DFT results

PBEsol on HSE06 geometries gives interstitial O neighboring Hf at the Si position (O$_{\mathrm{i}}$–Hf$_{\mathrm{Si}}$) in quartz (SiO$_{2}$) [No. 154] (charge +2, spin 1, about C1 symmetry, nucleus: Hf with 6 O at 1.89 to 2.62 Å, part of the defect, 3.44 Å from the atom with the most spin) (remark: the isotropic part lacks core polarization) an isotropic component of the ¹⁷⁷Hf hyperfine tensor of -1.31 MHz and a dipolar ¹⁷⁷Hf hyperfine coupling constant T (A∥ = a$_{iso}$ + 2T) of 0.02 MHz.
r2SCAN+rVV10 gives a surface O atom (bonded to H and 2 Hf; accepting an H bond from O, donating an H bond to Cl; 0.3 Å below the adsorbate-free surface's top heavy atom) beside reacted HCl (split into Cl (on Hf) and H (on O)) on aminated monoclinic HfO2(001), with 3.8 bridging NH2 and 3.8 bridging OH per nm² (coverage 0.95 per nm²) (remark: the surface is metastable, as it has a lower form; other products may be lower) a r(O-H) of 0.97 angstrom, a shortest O–Hf bond length of 2.15 angstrom, a longest O–Hf bond of 2.18 angstrom, a length of the hydrogen bond accepted from oxygen, measured between H and the acceptor of 1.66 angstrom and a H-bond distance between its own H and the accepting Cl atom of 2.25 angstrom.